Ag (Fm-3m, cubic), free-standing 0.46 nm diameter [100] nanowire, longitudinal transport at 300 K, 4 atoms per period / RPBE on rescaled r2SCAN geometries (remark: not checked against measurements) / ballistic conductance: 3.00 G₀ / ballistic electrical conductance divided by cross-section area: 1.31 ×10¹⁵ S/m² / area-normalized ballistic conductance relative to bulk: 1.60 / electrical conductivity normalized to the bulk value for the same constant relaxation time: 1.05
Nb (Im-3m, cubic), free-standing 1.97 nm diameter [111] nanowire, longitudinal transport at 300 K, 48 atoms per period / RPBE on rescaled r2SCAN geometries (remark: not checked against measurements; the k-mesh may miscount a channel) / ballistic conductance at -0.2 eV relative to the Fermi level: 31.7 G₀ / ballistic conductance at -0.1 eV relative to the Fermi level: 32.7 G₀ / ballistic conductance at +0.1 eV relative to the Fermi level: 34.5 G₀ / ballistic conductance at +0.2 eV relative to the Fermi level: 33.4 G₀
NbP (I4_1md, tetragonal), free-standing 1.25 nm diameter [110] nanowire, periodic Nb18P18 cell of 36 atoms, current parallel to the wire, at 300 K / PBEsol on rescaled r2SCAN geometries (remark: not checked against measurements; partly reconstructed from the ideal cut; functionals differ widely on its moments; its moments gain little, and may vanish with more k-points; the k-mesh may miscount a channel) / ballistic conductance: 2.63 G₀ / ballistic electrical conductance divided by cross-section area: 0.170 ×10¹⁵ S/m² / area-normalized ballistic conductance relative to bulk: 2.36 / electrical conductivity normalized to the bulk value for the same constant relaxation time: 0.613
TiSi (Pnma, orthorhombic), free-standing 0.82 nm diameter [001] nanowire, periodic Ti9Si9 cell of 18 atoms, current parallel to the wire, at 300 K / RPBE on rescaled r2SCAN geometries (remark: not checked against measurements; very sensitive to the Fermi level) / ballistic conductance at -0.2 eV relative to the Fermi level: 2.10 G₀ / ballistic conductance at -0.1 eV relative to the Fermi level: 2.93 G₀ / ballistic conductance at +0.1 eV relative to the Fermi level: 2.34 G₀ / ballistic conductance at +0.2 eV relative to the Fermi level: 3.71 G₀
CoSi2 (Fm-3m, cubic), free-standing 0.62 nm diameter [110] nanowire, periodic Co3Si6 cell of 9 atoms, current parallel to the wire, at 300 K / PBEsol on rescaled r2SCAN geometries (remark: not checked against measurements; functionals differ widely on its moments; the k-mesh may miscount a channel) / ballistic conductance: 2.90 G₀ / ballistic electrical conductance divided by cross-section area: 0.752 ×10¹⁵ S/m² / area-normalized ballistic conductance relative to bulk: 0.935 / electrical conductivity normalized to the bulk value for the same constant relaxation time: 0.512 / relative contribution of the majority spin channel to the total ballistic conductance: 43 %
RhSi (Pnma, orthorhombic), free-standing 0.62 nm diameter [001] nanowire, periodic Rh7Si7 cell of 14 atoms, current parallel to the wire, at 300 K / r²SCAN (remark: not checked against measurements) / ballistic conductance: 1.03 G₀ / ballistic electrical conductance divided by cross-section area: 0.265 ×10¹⁵ S/m² / area-normalized ballistic conductance relative to bulk: 1.11 / electrical conductivity normalized to the bulk value for the same constant relaxation time: 1.67
Pd2Si (P-62m), free-standing 0.58 nm diameter [2-1-10] nanowire, 12 atoms per repeat, as Pd8Si4, 300 K, current along the wire / r²SCAN (remark: not checked against measurements; partly reconstructed from the ideal cut; gapped, so only thermal carriers conduct and the value is very unsure) / ballistic conductance: 1.14 G₀ / ballistic electrical conductance divided by cross-section area: 0.336 ×10¹⁵ S/m² / area-normalized ballistic conductance relative to bulk: 0.940 / electrical conductivity normalized to the bulk value for the same constant relaxation time: 0.411
Au (Fm-3m, cubic), free-standing 0.48 nm diameter [110] nanowire, longitudinal transport at 300 K, 3 atoms per period / PBEsol on rescaled r2SCAN geometries (remark: not checked against measurements) / ballistic conductance at -0.2 eV relative to the Fermi level: 2.96 G₀ / ballistic conductance at -0.1 eV relative to the Fermi level: 3.00 G₀ / ballistic conductance at +0.1 eV relative to the Fermi level: 3.00 G₀ / ballistic conductance at +0.2 eV relative to the Fermi level: 3.01 G₀
TiN (Fm-3m, cubic), free-standing 0.96 nm diameter [100] nanowire, periodic Ti16N16 cell of 32 atoms, current parallel to the wire, at 300 K / r²SCAN (remark: not checked against measurements; magnetic here, unlike the bulk, perhaps spuriously; its moments gain little, and may vanish with more k-points) / ballistic conductance at -0.2 eV relative to the Fermi level: 9.66 G₀ / ballistic conductance at -0.1 eV relative to the Fermi level: 9.15 G₀ / ballistic conductance at +0.1 eV relative to the Fermi level: 10.3 G₀ / ballistic conductance at +0.2 eV relative to the Fermi level: 10.6 G₀
WC (P-6m2, hexagonal), free-standing 1.06 nm diameter [0001] nanowire, periodic W12C12 cell of 24 atoms, current parallel to the wire, at 300 K / RPBE on rescaled r2SCAN geometries (remark: not checked against measurements; functionals differ widely on its moments) / ballistic conductance: 8.63 G₀ / ballistic electrical conductance divided by cross-section area: 0.747 ×10¹⁵ S/m² / area-normalized ballistic conductance relative to bulk: 3.26 / electrical conductivity normalized to the bulk value for the same constant relaxation time: 2.26 / percentage of ballistic conductance from the spin channel that dominates transport: 50 %
NiSi2 (Fm-3m), free-standing 1.66 nm diameter [110] nanowire, 63 atoms per repeat, as Ni21Si42, 300 K, current along the wire / PBEsol on rescaled r2SCAN geometries (remark: not checked against measurements) / ballistic conductance: 15.2 G₀ / ballistic electrical conductance divided by cross-section area: 0.545 ×10¹⁵ S/m² / area-normalized ballistic conductance relative to bulk: 0.933 / electrical conductivity normalized to the bulk value for the same constant relaxation time: 0.723
IrAl (Pm-3m), free-standing 0.44 nm diameter [111] nanowire, 6 atoms per repeat, as Al3Ir3, 300 K, current along the wire / r²SCAN (remark: not checked against measurements; magnetic here, unlike the bulk, perhaps spuriously) / ballistic conductance at -0.2 eV relative to the Fermi level: 1.64 G₀ / ballistic conductance at -0.1 eV relative to the Fermi level: 1.71 G₀ / ballistic conductance at +0.1 eV relative to the Fermi level: 2.70 G₀ / ballistic conductance at +0.2 eV relative to the Fermi level: 2.60 G₀
TaAs (I4_1md, tetragonal), free-standing 1.28 nm diameter [110] nanowire, periodic Ta18As18 cell of 36 atoms, current parallel to the wire, at 300 K / PBEsol + non-self-consistent spin-orbit coupling on rescaled r2SCAN geometries (remark: not checked against measurements; partly reconstructed from the ideal cut; the k-mesh may miscount a channel) / ballistic conductance at -0.2 eV relative to the Fermi level: 4.97 G₀ / ballistic conductance at -0.1 eV relative to the Fermi level: 4.60 G₀ / ballistic conductance at +0.1 eV relative to the Fermi level: 3.82 G₀ / ballistic conductance at +0.2 eV relative to the Fermi level: 2.87 G₀
IrSi (Pnma, orthorhombic), free-standing 0.44 nm diameter [100] nanowire, periodic Ir3Si3 cell of 6 atoms, current parallel to the wire, at 300 K / PBEsol on rescaled r2SCAN geometries (remark: not checked against measurements; partly reconstructed from the ideal cut; very sensitive to the Fermi level) / ballistic conductance: 0.633 G₀ / ballistic electrical conductance divided by cross-section area: 0.322 ×10¹⁵ S/m² / area-normalized ballistic conductance relative to bulk: 1.61 / electrical conductivity normalized to the bulk value for the same constant relaxation time: 1.37 / relative contribution of the majority spin channel to the total ballistic conductance: 51 %
MoP (P-6m2, hexagonal), free-standing 0.58 nm diameter [2-1-10] nanowire, periodic Mo3P3 cell of 6 atoms, current parallel to the wire, at 300 K / RPBE on rescaled r2SCAN geometries (remark: not checked against measurements; functionals differ widely on its moments; its moments gain little, and may vanish with more k-points) / ballistic conductance at -0.2 eV relative to the Fermi level: 2.23 G₀ / ballistic conductance at -0.1 eV relative to the Fermi level: 2.88 G₀ / ballistic conductance at +0.1 eV relative to the Fermi level: 2.98 G₀ / ballistic conductance at +0.2 eV relative to the Fermi level: 1.18 G₀
RuAl (Pm-3m), free-standing 0.44 nm diameter [111] nanowire, 6 atoms per repeat, as Al3Ru3, 300 K, current along the wire / r²SCAN (remark: not checked against measurements; magnetic here, unlike the bulk, perhaps spuriously) / ballistic conductance: 1.89 G₀ / ballistic electrical conductance divided by cross-section area: 0.952 ×10¹⁵ S/m² / area-normalized ballistic conductance relative to bulk: 0.686 / electrical conductivity normalized to the bulk value for the same constant relaxation time: 0.495 / relative contribution of the majority spin channel to the total ballistic conductance: 35 %
WSi2 (I4/mmm, tetragonal), free-standing 0.63 nm diameter [001] nanowire, periodic W6Si12 cell of 18 atoms, current parallel to the wire, at 300 K / r²SCAN (remark: not checked against measurements) / ballistic conductance at -0.2 eV relative to the Fermi level: 2.43 G₀ / ballistic conductance at -0.1 eV relative to the Fermi level: 2.96 G₀ / ballistic conductance at +0.1 eV relative to the Fermi level: 1.71 G₀ / ballistic conductance at +0.2 eV relative to the Fermi level: 1.91 G₀
TaP (I4_1md, tetragonal), free-standing 0.98 nm diameter [100] nanowire, periodic Ta8P8 cell of 16 atoms, current parallel to the wire, at 300 K / r²SCAN (remark: not checked against measurements; magnetic here, unlike the bulk, perhaps spuriously) / ballistic conductance: 1.73 G₀ / ballistic electrical conductance divided by cross-section area: 0.177 ×10¹⁵ S/m² / area-normalized ballistic conductance relative to bulk: 3.47 / electrical conductivity normalized to the bulk value for the same constant relaxation time: 1.42 / relative contribution of the majority spin channel to the total ballistic conductance: 62 %
Os (P6_3/mmc, hexagonal), free-standing 0.46 nm diameter [0001] nanowire, longitudinal transport at 300 K, 5 atoms per period / PBEsol on rescaled r2SCAN geometries (remark: not checked against measurements; the relaxation wasn't fully converged; functionals differ widely on its moments) / ballistic conductance at -0.2 eV relative to the Fermi level: 3.36 G₀ / ballistic conductance at -0.1 eV relative to the Fermi level: 4.39 G₀ / ballistic conductance at +0.1 eV relative to the Fermi level: 5.43 G₀ / ballistic conductance at +0.2 eV relative to the Fermi level: 5.29 G₀
NiSi (Pnma, orthorhombic), free-standing 0.74 nm diameter [001] nanowire, periodic Ni10Si10 cell of 20 atoms, current parallel to the wire, at 300 K / PBEsol on rescaled r2SCAN geometries (remark: not checked against measurements; partly reconstructed from the ideal cut; very sensitive to the Fermi level) / ballistic conductance: 2.92 G₀ / ballistic electrical conductance divided by cross-section area: 0.533 ×10¹⁵ S/m² / area-normalized ballistic conductance relative to bulk: 1.04 / electrical conductivity normalized to the bulk value for the same constant relaxation time: 0.448
PtAl (P213), free-standing 0.55 nm diameter [100] nanowire, 8 atoms per repeat, as Al4Pt4, 300 K, current along the wire / PBEsol on rescaled r2SCAN geometries (remark: not checked against measurements; partly reconstructed from the ideal cut) / ballistic conductance: 4.90 G₀ / ballistic electrical conductance divided by cross-section area: 1.60 ×10¹⁵ S/m² / area-normalized ballistic conductance relative to bulk: 7.67 / electrical conductivity normalized to the bulk value for the same constant relaxation time: 13.6
W (Im-3m, cubic), free-standing 1.7 nm diameter [100] nanowire, longitudinal transport at 300 K, 45 atoms per period / r²SCAN (remark: not checked against measurements; the k-mesh may miscount a channel) / ballistic conductance at -0.2 eV relative to the Fermi level: 21.0 G₀ / ballistic conductance at -0.1 eV relative to the Fermi level: 20.0 G₀ / ballistic conductance at +0.1 eV relative to the Fermi level: 26.0 G₀ / ballistic conductance at +0.2 eV relative to the Fermi level: 25.5 G₀
MoSi2 (I4/mmm, tetragonal), free-standing 1.06 nm diameter [100] nanowire, periodic Mo7Si14 cell of 21 atoms, current parallel to the wire, at 300 K / RPBE on rescaled r2SCAN geometries (remark: not checked against measurements; functionals differ widely on its moments; its moments gain little, and may vanish with more k-points) / ballistic conductance: 5.65 G₀ / ballistic electrical conductance divided by cross-section area: 0.491 ×10¹⁵ S/m² / area-normalized ballistic conductance relative to bulk: 4.40 / electrical conductivity normalized to the bulk value for the same constant relaxation time: 2.63 / relative contribution of the majority spin channel to the total ballistic conductance: 46 %
Ir (Fm-3m), free-standing 0.81 nm diameter [111] nanowire, 24 atoms per repeat, 300 K, current along the wire / r²SCAN (remark: not checked against measurements; magnetic here, unlike the bulk, perhaps spuriously; functionals differ widely on its moments; another spin state competes; the k-mesh may miscount a channel) / ballistic conductance at -0.2 eV relative to the Fermi level: 3.63 G₀ / ballistic conductance at -0.1 eV relative to the Fermi level: 2.44 G₀ / ballistic conductance at +0.1 eV relative to the Fermi level: 1.73 G₀ / ballistic conductance at +0.2 eV relative to the Fermi level: 3.07 G₀
Mo3Si (Pm-3n, cubic), free-standing 0.42 nm diameter [111] nanowire, periodic Mo6Si2 cell of 8 atoms, current parallel to the wire, at 300 K / PBEsol on rescaled r2SCAN geometries (remark: not checked against measurements; partly reconstructed from the ideal cut) / ballistic conductance at -0.2 eV relative to the Fermi level: 0.118 G₀ / ballistic conductance at -0.1 eV relative to the Fermi level: 0.0028 G₀ / ballistic conductance at +0.1 eV relative to the Fermi level: 0.0048 G₀ / ballistic conductance at +0.2 eV relative to the Fermi level: 0.189 G₀
Ta (Im-3m, cubic), free-standing 1.33 nm diameter [110] nanowire, longitudinal transport at 300 K, 36 atoms per period / r²SCAN (remark: not checked against measurements; magnetic here, unlike the bulk, perhaps spuriously; functionals differ widely on its moments; the k-mesh may miscount a channel) / ballistic conductance: 10.1 G₀ / ballistic electrical conductance divided by cross-section area: 0.559 ×10¹⁵ S/m² / area-normalized ballistic conductance relative to bulk: 0.329 / electrical conductivity normalized to the bulk value for the same constant relaxation time: 0.155 / relative contribution of the majority spin channel to the total ballistic conductance: 48 %
Mo (Im-3m, cubic), free-standing 0.6 nm diameter [110] nanowire, longitudinal transport at 300 K, 8 atoms per period / r²SCAN (remark: not checked against measurements; magnetic here, unlike the bulk, perhaps spuriously; functionals differ widely on its moments; another spin state competes; gapped, so only thermal carriers conduct and the value is very unsure; the k-mesh may miscount a channel) / ballistic conductance: 0.521 G₀ / ballistic electrical conductance divided by cross-section area: 0.143 ×10¹⁵ S/m² / area-normalized ballistic conductance relative to bulk: 0.125 / electrical conductivity normalized to the bulk value for the same constant relaxation time: 0.0190 / percentage of ballistic conductance from the spin channel that dominates transport: 50 %
Ru (P6_3/mmc, hexagonal), free-standing 0.94 nm diameter [10-10] nanowire, longitudinal transport at 300 K, 24 atoms per period / PBEsol + non-self-consistent spin-orbit coupling on rescaled r2SCAN geometries (remark: not checked against measurements; functionals differ widely on its moments) / ballistic conductance: 6.94 G₀ / ballistic electrical conductance divided by cross-section area: 0.784 ×10¹⁵ S/m² / area-normalized ballistic conductance relative to bulk: 0.557 / electrical conductivity normalized to the bulk value for the same constant relaxation time: 0.158
CoAl (Pm-3m), free-standing 0.64 nm diameter [111] nanowire, 14 atoms per repeat, as Al7Co7, 300 K, current along the wire / r2SCAN on rescaled PBEsol geometries (remark: not checked against measurements; very sensitive to the Fermi level) / ballistic conductance: 1.87 G₀ / ballistic electrical conductance divided by cross-section area: 0.449 ×10¹⁵ S/m² / area-normalized ballistic conductance relative to bulk: 1.18 / electrical conductivity normalized to the bulk value for the same constant relaxation time: 1.15 / relative contribution of the majority spin channel to the total ballistic conductance: 100 %
PtSi (Pnma, orthorhombic), free-standing 0.64 nm diameter [100] nanowire, periodic Pt6Si6 cell of 12 atoms, current parallel to the wire, at 300 K / PBEsol on rescaled r2SCAN geometries (remark: not checked against measurements; partly reconstructed from the ideal cut; gapped, so only thermal carriers conduct and the value is very unsure) / ballistic conductance: 0.0101 G₀ / ballistic electrical conductance divided by cross-section area: 0.0024 ×10¹⁵ S/m² / area-normalized ballistic conductance relative to bulk: 0.0054 / electrical conductivity normalized to the bulk value for the same constant relaxation time: 0.0012
CoSi (P213), free-standing 0.98 nm diameter [111] nanowire, 54 atoms per repeat, as Co27Si27, 300 K, current along the wire / r²SCAN (remark: not checked against measurements; partly reconstructed from the ideal cut; magnetic here, unlike the bulk, perhaps spuriously; the k-mesh may miscount a channel) / ballistic conductance: 0.951 G₀ / ballistic electrical conductance divided by cross-section area: 0.0984 ×10¹⁵ S/m² / area-normalized ballistic conductance relative to bulk: 1.46 / electrical conductivity normalized to the bulk value for the same constant relaxation time: 1.16 / relative contribution of the majority spin channel to the total ballistic conductance: 91 %
Al (Fm-3m, cubic), free-standing 1 nm diameter [110] nanowire, longitudinal transport at 300 K, 14 atoms per period / r²SCAN (remark: not checked against measurements) / ballistic conductance at -0.2 eV relative to the Fermi level: 16.4 G₀ / ballistic conductance at -0.1 eV relative to the Fermi level: 16.1 G₀ / ballistic conductance at +0.1 eV relative to the Fermi level: 16.2 G₀ / ballistic conductance at +0.2 eV relative to the Fermi level: 17.7 G₀